HfZrO4 (Pc), Y on Zr's site next to a vacancy of O, polar orthorhombic phase, Hf and Zr in alternate (001) planes, charge 0, spin 1/2, on the O site with 1 Hf and 2 Zr at a mean 2.11 Å, about C1 symmetry, nucleus: Zr with 6 O at 2.01 to 2.25 Å, 3.59 Å from the atom with the most spin / r2SCAN on HSE06 geometries (remark: the isotropic part is numerically unsure by about 3 MHz; the isotropic part lacks core polarization; in a test radical the isotropic part was over 25% off the all-electron value) / ⁹¹Zr isotropic hyperfine coupling constant: -38.1 MHz
m-zirconium dioxide, magnesium substitutional on zirconium paired with a carbon substitutional on oxygen, charge -1, spin 1/2, on the O site with 3 Zr at a mean 2.09 Å, about C1 symmetry, nucleus: Zr with 6 O at 2.10 to 2.29 Å and 1 C at 2.38 Å, 2.38 Å from the atom with the most spin / PBEsol on HSE06 geometries (remark: this charge is never the stable one; the isotropic part is numerically unsure by about 3 MHz; the isotropic part lacks core polarization) / ⁹¹Zr isotropic hyperfine coupling constant: -45.3 MHz
corundum (aluminum oxide), zirconium substitutional on aluminum paired with an yttrium substitutional on aluminum, charge 0, spin 1/2, about C3 symmetry, nucleus: Zr with 6 O at 2.05 to 2.16 Å, part of the defect and with the most spin / PBEsol on HSE06 geometries (remark: hardly checked against measurements for such a metal; much of the isotropic part may be the PAW potential's error; the isotropic part is numerically unsure by about 3 MHz; the orbital term is left out, and may be large; the isotropic part lacks core polarization) / ⁹¹Zr isotropic hyperfine coupling constant: 27.9 MHz
zircon (ZrSiO4), yttrium substitutional on zirconium paired with an aluminum substitutional on silicon, charge -1, spin 1/2, about Cs symmetry, nucleus: Zr with 8 O at 2.11 to 2.28 Å, 2.28 Å from the atom with the most spin / PBEsol on HSE06 geometries (remark: the isotropic part is numerically unsure by about 3 MHz; the isotropic part lacks core polarization) / ⁹¹Zr isotropic hyperfine coupling constant: 5.45 MHz